DFT results

Formula & Space group & System & Method & Surface energy [J/m²] \\
\hline
Ta4NiB & P4/mcc & (112) surface, no spin & r²SCAN & 3.08 \\
2H-BaMnO3 & P63/mmc & (10-10) surface & r²SCAN & 0.66 \\
orthorhombic nickel ruthenium silicide (Ni3RuSi2) & Pmc21, no. 26 & (121) surface, no spin & r²SCAN & 2.26 \\
orthorhombic yttrium indium gallium germanide (Y2InGaGe) & Pmc21, no. 26 & (011) surface & r²SCAN & 1.12 \\
monoclinic sodium gallium sulfide (Na2Ga2S3) & C2/m, no. 12 & (110) surface & r2SCAN+rVV10 & 0.66 \\
Sr4GaSb & Pnma & (011) surface & r2SCAN+rVV10 & 0.69 \\
orthorhombic Ba-Ag-In compound Ba4Ag3In (111) & Pmm2, no. 25 & - & r²SCAN & 0.44 \\
Ca7Cu16SnS16 & P-3m1 & (0001) surface & r²SCAN & 0.41 \\
tetragonal scandium indium sulfide (ScInS3) & I41/amd, no. 141 & (110) surface & r2SCAN+rVV10 & 0.57 \\
CaSc17B36 & R-3m & (10-11) surface & r²SCAN & 2.70 \\
KLuGe2O6 & C2/c & (11-1) surface & r2SCAN+rVV10 & 0.90 \\
PtCu2Zn & P4/mmm & (001) surface & r²SCAN & 1.77 \\